Calculated properties

Compound & Symmetry & Method & Result \\
\hline
C$_{14}$H$_{14}$N$_{2}$ & No. 2 & r²SCAN+rVV10 & closest H–N contact distance 1.02 angstrom; closest C–H contact distance 1.08 angstrom; closest C–N contact distance 1.28 angstrom; nearest-neighbour C–C distance 1.39 angstrom \\
YScCmSbO7 & Imma & HSE & theoretical VBM–CBM gap 4.22 eV \\
SbOSe & No. 5 & r²SCAN+rVV10 shifted to the HSE06 gap & refractive index n (λ → ∞) 2.73; ε$_{inf}$ 7.46; refractive index at a wavelength of 589 nm 3.29; zero-frequency electronic birefringence Δn(0) 0.174; birefringence (λ = 589 nm) 0.509; optical absorption edge at 1 μm⁻¹ (direct transitions only) 2.03 eV \\
Mo$_{2}$FeKO$_{8}$ & No. 164 & r²SCAN+U & largest magnetic moment from the spin density integrated over an atomic sphere 4.05 μ_B \\
AgLaAs & No. 194 & r²SCAN & absorptive part of the interband relative permittivity at 0.5 eV 8.0; absorptive part of the interband relative permittivity at 0.75 eV 4.3; absorptive part of the interband relative permittivity at 1 eV 8.2; absorptive part of the interband relative permittivity at 1.25 eV 11; absorptive part of the interband relative permittivity at 1.5 eV 16; absorptive part of the interband relative permittivity at 2 eV 11 \\
MoCs$_{2}$O$_{2}$F$_{4}$ & No. 36 & r²SCAN + spin-orbit coupling & band gap E$_{g}$ including spin-orbit coupling (r2SCAN) 4.01 eV \\
La$_{8}$As$_{3}$P$_{3}$N & No. 166 & r²SCAN+rVV10 & principal EFG component V$_{zz}$ at the N site -0.06 ×10²¹ V/m²; asymmetry parameter of the electric field gradient at N 0.00; unsigned quadrupole coupling constant (QCC) of N 0.029 MHz; highest zero-field quadrupole resonance frequency of the N nuclei 0.022 MHz \\
Rh$_{6}$Ni$_{5}$V & No. 71 & r²SCAN & magnetization M 0.59 μ_B/atom \\
ScAg$_{2}$Te$_{3}$ & No. 11 & r²SCAN+rVV10 & volume 27.9 Å³/atom \\
InCoNaF$_{6}$ & No. 163 & r²SCAN+U & magnetization M 0.33 μ_B/atom \\
Ga$_{4}$CuRhSc$_{2}$ & No. 38 & r²SCAN & Ga 4s PDOS per atom integrated over occupied states 1.1; gallium 4s band centre (filled states only, Fermi level at zero) -6.88 eV; Ga 4p PDOS per atom integrated over occupied states 2.4; gallium 4p band centre (filled states only, Fermi level at zero) -3.23 eV \\
Sn$_{2}$NiBaGe & No. 107 & r²SCAN & electronic DOS at the Fermi energy 0.34 per eV per atom \\
Sn$_{2}$Ni$_{2}$BaO$_{7}$ & No. 139 & r²SCAN+U & volume 12.2 Å³/atom \\
AgCu$_{3}$ & No. 12 & r²SCAN & Cu 3d PDOS per atom integrated over occupied states 9.8; copper 3d band centre (filled states only, Fermi level at zero) -2.79 eV; Ag 4d PDOS per atom integrated over occupied states 9.8; silver 4d band centre (filled states only, Fermi level at zero) -5.40 eV \\
Ga$_{3}$PdCo$_{2}$ & No. 123 & r²SCAN & CIELAB lightness L* 70; CIELAB a* 2; b* coordinate in CIELAB colour space 0.00; metric chroma C*$_{ab}$ 2 \\
Al$_{13}$Fe$_{2}$ & No. 2 & r²SCAN & shear elastic modulus 57.2 GPa; tensile modulus 144 GPa; Poisson ratio 0.26; density 3.44 g cm⁻³; modulus of hydrostatic compression 99.8 GPa; universal elastic anisotropy index 0.20 \\